Simulation summary

Task: estimate the HSE06 ΔSCF on r2SCAN+rVV10 geometries result for a surface Si atom (bonded to 3 Si, and to F of the adsorbate; 1.3 Å below the adsorbate-free surface's top heavy atom) beside reacted F2 (split into 2 × F (on Si)) on Si(111), with one Cl on each top Si atom (coverage 0.87 per nm²) (remark: other products may be lower).
Answer: core-level Si 2p3/2 binding energy (from the vacuum level of the adsorbate-free surface, calibrated to one measured line) 105.96 eV and core-level Si 2p3/2 binding-energy shift (relative to the substrate's own line) 0.73 eV

Task: estimate the r2SCAN ΔSCF on r2SCAN+rVV10 geometries result for a Si atom (bonded to 4 C) of intact adsorbed SiMe4 on clean (0001) surface of β-Si3N4 (adsorption density 0.67 nm⁻²) (remark: its lab check passed, but had no case like this; the surface is metastable, as it has a lower form; at best metastable, as a reacted form is lower).
Answer: core-level Si 2p3/2 binding energy (from the vacuum level of the adsorbate-free surface, calibrated to one measured line) 106.66 eV, core-level Si 2p3/2 binding-energy shift (relative to the substrate's own line) -0.15 eV, initial-state part of the Si 2p3/2 shift (relative to the substrate's own line) -0.37 eV and final-state (screening) part of the Si 2p3/2 shift (relative to the substrate's own line) 0.22 eV

Q: What does r2SCAN ΔSCF on r2SCAN+rVV10 geometries give for a surface Si atom (bonded to Si and 2 Ge, and to C of the adsorbate; 2.0 Å below the adsorbate-free surface's top heavy atom) beside reacted AlMe2Cl (split into CH3AlCl2 (with Cl from the slab, on Cl) and CH3 (on Si)) on Si0.5Ge0.5(100)-(2×1), with one Cl on each dimer atom (coverage 0.82 per nm²) (remark: its lab check passed, but had no case like this; one random arrangement of the alloy; other products may be lower)?
A: The core-level Si 2p3/2 binding energy (from the vacuum level of the adsorbate-free surface, calibrated to one measured line) is 105.33 eV, the core-level Si 2p3/2 binding-energy shift (relative to the substrate's own line) is 0.02 eV, the initial-state part of the Si 2p3/2 shift (relative to the substrate's own line) is -0.19 eV and the final-state (screening) part of the Si 2p3/2 shift (relative to the substrate's own line) is 0.21 eV.